crystal & symmetry & theory & result & experimental value \\
\hline
CdHg2Se2S & Cmc2_1, #36 & r2SCAN & density 6.93 g/cm^3; E_hull (compound itself excluded from the hull) 27 meV per atom; energy of cohesion 2.08 eV atom⁻¹ & - \\
DyCu4Ag & F-43m & r2SCAN & density 9.87 g/cm^3; E_hull (compound itself excluded from the hull) -43 meV per atom; density of states at the Fermi level 0.55 per eV per atom & - \\
NbY7Si8O28 & P1, #1 & r2SCAN & density 4.11 g/cm^3; E_hull (compound itself excluded from the hull) 32 meV per atom; energy of cohesion 6.85 eV atom⁻¹ & - \\
CdAu5Ce & I-4m2, #119 & r2SCAN & density 14.45 g/cm^3; E_hull (compound itself excluded from the hull) -5 meV per atom; energy of cohesion 3.67 eV atom⁻¹; density of states at the Fermi level 0.44 per eV per atom & - \\
AlLaTeO6 & P312, #149 & r2SCAN & density 5.54 g/cm^3; E_hull (compound itself excluded from the hull) -25 meV per atom; energy of cohesion 5.57 eV atom⁻¹ & - \\
BeP2 & C2/c, #15 & r2SCAN+rVV10 & density 2.50 g/cm^3; E_hull (compound itself excluded from the hull) -214 meV per atom; energy of cohesion 4.07 eV atom⁻¹ & BeP2 (phase not stated): density = 2.49 g/cm³ \\
Zr3GeO8 & I-42m, #121 & r2SCAN & density 5.96 g/cm^3; E_hull (compound itself excluded from the hull) 2 meV per atom; energy of cohesion 6.89 eV atom⁻¹ & - \\
AgCaP & P6_3/mmc, #194 & r2SCAN & density 4.75 g/cm^3; E_hull (compound itself excluded from the hull) 24 meV per atom; energy of cohesion 3.63 eV atom⁻¹ & - \\
NiFe8 & I4/mmm, #139 & r2SCAN & density 8.02 g/cm^3; E_hull (compound itself excluded from the hull) -3 meV per atom; energy of cohesion 4.71 eV atom⁻¹; density of states at the Fermi level 0.41 per eV per atom & - \\
Zn4B6O12Se & I-43m, #217 & r2SCAN+rVV10 & density 4.42 g/cm^3; E_hull (compound itself excluded from the hull) -24 meV per atom; energy of cohesion 5.82 eV atom⁻¹ & - \\
Cd4TeSe3 & I-42m, #121 & r2SCAN+rVV10 & density 5.66 g/cm^3; E_hull (compound itself excluded from the hull) 8 meV per atom; energy of cohesion 2.66 eV atom⁻¹ & - \\
NiSmSi3 & I4mm, #107 & r2SCAN & density 6.06 g/cm^3; E_hull (compound itself excluded from the hull) 66 meV per atom; density of states at the Fermi level 0.24 per eV per atom & - \\
CrO & Pmmn, #59 & r2SCAN+U & density 4.82 g/cm^3 & - \\
reidite (ZrSiO4) & - & r2SCAN & density 5.15 g/cm^3; E_hull (compound itself excluded from the hull) 69 meV per atom; energy of cohesion 6.97 eV atom⁻¹ & density = 5.19 g/cm³ (scheelite type) \\
Ti5P3 & P63/mcm & PBEsol & density 4.91 g/cm^3; E_hull (compound itself excluded from the hull) 16 meV per atom; density of states at the Fermi level 1.14 per eV per atom & density = 4.82 g/cm³ (X-ray) \\
MgSr11Ba24O36 & Pm, #6 & r2SCAN0 & density 5.72 g/cm^3; E_hull (compound itself excluded from the hull) 45 meV per atom & - \\